First-principles data

r2SCAN gives Cr₄SiSe₈ (F4̄3m) a cell volume per atom of 22 Å³ per atom.

r2SCAN predicts that TmCd₂SbO₆ (R3) has an effective mass of electrons in the (001) plane of 0.29 m₀ and a c-axis electron effective mass of 0.31 m₀.